Calculations on an ordered monolayer of the carboxylic acid C3H6O2 (R-COOH → RCOO* + ½ H2, R = ethyl) on (110) face of bare molybdenum (4.77 molecules per square nanometre, with 1 in the computational cell) with optB88-vdW on rev-vdW-DF2 geometries (remark: this kind of calculation missed its lab check; such changes were mostly too negative; noisy by about 0.05 eV; a carboxylate has bent over, and binds through its carbon too) yield a work-function modification Δϕ due to the coating of -0.86 eV.
Calculations on an ordered monolayer of the phosphonic acid C11H23O3P (R-PO(OH)2 → RPO3H* + H*, R = undec-10-enyl, H* on a surface anion) on bare α-Al2O3(0001) (5.11 molecules per nm², 1 per cell) with rev-vdW-DF2 (remark: this kind of calculation missed its lab check; such changes were mostly too negative; protons moved, so the layer isn't quite the equation's product; includes a rearrangement of the surface) yield a coating-induced vacuum level shift without band bending of 0.24 eV.
Calculations on an ordered monolayer of the carboxylic acid C7H6O2 (R-COOH → RCOO* + H*, R = phenyl, H* on a surface anion) on bare (001) surface of the monoclinic polymorph of HfO2 (2.53 molecules per square nanometre, with 2 in the computational cell) with BEEF-vdW on rev-vdW-DF2 geometries (remark: this kind of calculation missed its lab check; such changes were mostly too negative; includes a rearrangement of the surface) yield a coating-induced vacuum level shift without band bending of -1.96 eV.
With BEEF-vdW on rev-vdW-DF2 geometries, we obtain for an ordered monolayer of the thiol C12H10S (R-SH → RS* + ½ H2, R = biphenyl-4-yl) on bare W(110) (3.54 molecules per nm², 1 per cell) (remark: this kind of calculation missed its lab check; such changes were mostly too negative) a work-function modification Δϕ due to the coating of -1.38 eV.
Calculations on an ordered monolayer of the thiol C12H26S (R-SH → RS* + H*, R = dodecyl, H* on a surface anion) on bare (001) surface of the monoclinic polymorph of WO3 (1.84 molecules per square nanometre, with 1 in the computational cell) with BEEF-vdW on rev-vdW-DF2 geometries (remark: this kind of calculation missed its lab check; such changes were mostly too negative; protons moved, so the layer isn't quite the equation's product) yield a coating-induced vacuum level shift without band bending of -1.18 eV.
With optB88-vdW on rev-vdW-DF2 geometries, we obtain for an ordered monolayer of the phosphonic acid C12H27O3P (R-PO(OH)2 → RPO3H* + H*, R = dodecyl, H* on a surface anion) on bare (101) surface of anatase TiO2 (3.45 molecules per square nanometre, with 2 in the computational cell) (remark: this kind of calculation missed its lab check; such changes were mostly too negative) a coating-induced vacuum level shift without band bending of -1.34 eV.
With BEEF-vdW on rev-vdW-DF2 geometries, we obtain for an ordered monolayer of the thiol C6H6S (R-SH → RS* + ½ H2, R = phenyl) on (100) face of bare copper (3.94 molecules per square nanometre, with 2 in the computational cell) (remark: this kind of calculation missed its lab check; without the metal adatoms that real thiolates bind; such changes were mostly too negative) a work-function modification Δϕ due to the coating of -1.29 eV.
With rev-vdW-DF2, we obtain for an ordered monolayer of the thiol C8H18S (R-SH → RS* + H*, R = octyl, H* on a surface anion) on bare (-111) surface of the monoclinic polymorph of ZrO2 (4.51 molecules per square nanometre, with 2 in the computational cell) (remark: this kind of calculation missed its lab check; such changes were mostly too negative; protons moved, so the layer isn't quite the equation's product) a coating-induced vacuum level shift without band bending of -0.56 eV.
Calculations on an ordered monolayer of the phosphonic acid C11H23O3P (R-PO(OH)2 → RPO3H* + ½ H2, R = undec-10-enyl) on (0001) face of bare cobalt (4.76 molecules per square nanometre, with 1 in the computational cell) with r²SCAN+rVV10 on rev-vdW-DF2 geometries (remark: this kind of calculation missed its lab check; such changes were mostly too negative) yield a work-function modification Δϕ due to the coating of -1.34 eV.
Calculations on an ordered monolayer of the thiol C11H24S (R-SH → RS* + ½ H2, R = undecyl) on (0001) face of bare ruthenium (4.54 molecules per square nanometre, with 2 in the computational cell) with rev-vdW-DF2 (remark: this kind of calculation missed its lab check; such changes were mostly too negative) yield a work-function modification Δϕ due to the coating of -2.32 eV.
Calculations on an ordered monolayer of the phosphonic acid C12H27O3P (R-PO(OH)2 → RPO3* + H2, R = dodecyl) on bare TiN(100) surface (3.2 molecules per square nanometre, with 2 in the computational cell) with BEEF-vdW on rev-vdW-DF2 geometries (remark: this kind of calculation missed its lab check; such changes were mostly too negative) yield a work-function modification Δϕ due to the coating of 0.88 eV.
Calculations on an ordered monolayer of the silanetriol C7H10O3Si (O-H* + R-Si(OH)3 → O-Si(OH)2R* + H2O, R = benzyl) on low-cristobalite SiO2(101) with single (non-geminal) silanols at an areal density of 4.9 nm⁻² (2.45 molecules per square nanometre, with 1 in the computational cell) with BEEF-vdW on rev-vdW-DF2 geometries (remark: this kind of calculation missed its lab check; such changes were mostly too negative; the silanes aren't cross-linked) yield a coating-induced vacuum level shift without band bending of -1.13 eV.
Calculations on an ordered monolayer of the alkene C10H20 (Si-H* + R-CH=CH2 → Si-CH2CH2R*, R = octyl) on (111) face of Si with one Si–H bond per top-layer atom (3.91 molecules per square nanometre, with 2 in the computational cell) with BEEF-vdW on rev-vdW-DF2 geometries (remark: this kind of calculation missed its lab check; such changes were mostly too negative) yield a coating-induced vacuum level shift without band bending of -0.74 eV.